DFT results

Calculations on AgMgBaGe$_{2}$ (space group I-4m2) with r2SCAN+D3(BJ) yield a density of states within about 0.4 eV of the Fermi energy of 0.258 states/eV per atom.
Calculations on a neutral molybdenum antisite on the iridium site in IrMoTiZr (space group F-43m) (32-atom supercell, referenced to the pure elements) with DFT (PBEsol) yield a formation enthalpy of 2.14 eV.